Calculated properties

Ge–H bond scission by H2F3⁻(aq) in the GeH(GeH3)2-H cluster model of germanium, 1 M etchant, +3 explicit H2O, direct reaction, no adduct formed / ωB97M-V/C-PCM//B3LYP-D4 (remark: this method missed its lab check) / Gibbs energy of the reactant complex relative to the separated reactants (25 °C) 41.9 kJ/mol / Gibbs energy of the transition state relative to the separated reactants (Ge-F forms, Ge-H breaks and H transfer, 25 °C) 142.8 kJ/mol / Gibbs energy of the product complex relative to the separated reactants (25 °C) 22.6 kJ/mol
a regular In-O bond near the interface of amorphous SiO2 on amorphous InGaZnO4, 1.8 Å into the amorphous InGaZnO4 from interface 1, total charge 0, reaction: In-O + H2 → In-H + H-O / HSE06 + transition-state theory with a kT/h prefactor (remark: one path at one site in one model; not checked against measurements) / log10 of the zero-point-corrected forward rate per second (at 125 °C) 10.0 / log10 of the zero-point-corrected forward rate per second (at 400 °C) 11.4
CaF2 in Fm-3m, interstitial Ta / DFT-r2SCAN (remark: this charge state isn't settled) / distance from the Ta atom to its nearest neighbour, F (charge -1) 2.14 Å
cubic Cu in Fm-3m, No. 225, cleavage through a sheet of Ti on Cu sites in the (111) plane, 4.52 Ti atoms/nm² (1 per 4 primitive surface cells), charge-neutral supercell, cleaved between atomic layers 2.06 Å apart / r2SCAN+rVV10 on r2SCAN geometries (remark: not checked against measurements) / relaxed work of separation (both faces together) 3.62 J/m²
a-GaZnO (Ga:Zn = 1:5), O atom (bonded to 4 Zn; 3.17 Å from the defect) at interstitial H (charge -1; as H on metal; nearest metals Zn at 1.6 Å, Zn at 2.7 Å, Zn at 2.8 Å, Zn at 3.0 Å and Zn at 3.2 Å) / HSE06 on r2SCAN geometries (remark: such values missed their lab check; a learned potential made the glass; usually not the lowest form at this charge; includes a lasting rearrangement of the glass) / quadrupole coupling C_Q of ¹⁷O -1.49 MHz
the reaction AlH* → Al* + H* on W(110) / harmonic transition-state theory on r2SCAN+rVV10//rev-vdW-DF2 (remark: the same calculation in rev-vdW-DF2 missed its lab check on barriers) / log10 of the forward rate constant in s⁻¹ (200 °C) 12.8 / log10 of the forward rate constant in s⁻¹ (300 °C) 12.8 / log10 of the forward rate constant in s⁻¹ (400 °C) 12.8 / log10 of the backward rate constant in s⁻¹ (300 °C, per site at unit coverages) 9.5
gaseous MoO2H⁻, triplet, anion of: hydridodioxomolybdenum / ωB97X-D3(BJ) / Mo-O distance (center to ligand) 1.730 Å / Mo-H distance 1.784 Å / H-Mo-O angle 116 degrees / O-Mo-O angle 127 degrees
tetragonal (P42/nmc) ZrO2 with Ce on 12.5% of the cation sites, the dopants occupying adjacent cation planes in turn, normal to the b axis of the polar phase, Zr28Ce4O64 supercell, zero stress / HSE06 on r2SCAN+rVV10 geometries (remark: not checked against measurements) / theoretical band gap (counting any defect levels) 4.12 eV
CH3CH2CH2C adsorbed on Ir(111) / rev-vdW-DF2 (remark: this method missed its lab check) / formation energy (against CH4(g) and H2(g)) 1.76 eV
H-transfer step from adsorbed CH3C(C)CH2 to the Ru(0001) surface, CH3C(C)CH2* → CH3C(C)CH* + H* / RPBE//rev-vdW-DF2 / activation barrier from the adsorbed reactant 0.36 eV
clean (110) facet of Mo, tetrakis(dimethylamido)molybdenum adsorbed on a full inhibitor layer of acetic acid (bound by AcOH → C2H3O* + O* + ½ H2; 3.9 per nm²), 1.54 nm² supercell / r2SCAN+rVV10 (remark: not checked against measurements; the adsorbed precursor is ionized, so this holds only at about one per cell) / molecular adsorption energy (negative if bound) -1.21 eV
amorphous Si3N4 with areal densities of 4.3 × 10¹⁴ NH2/cm² and 4.3 × 10¹⁴ NH/cm², surface N atom (bonded to 3 H and Si; donating an H bond to N; 0.8 Å below the adsorbate-free surface's top heavy atom) beside intact adsorbed SiCl4, θ = 0.86 nm⁻² / HSE06 ΔSCF on r2SCAN+rVV10 geometries (remark: its lab check passed, but had no case like this; one small patch, and a learned potential made the glass; the surface is metastable, as it has a lower form; a bond of the surface opens) / core-level N 1s binding energy (from the vacuum level of the adsorbate-free surface, calibrated to one measured line) 404.37 eV / core-level N 1s binding-energy shift (relative to the substrate's own line) 3.30 eV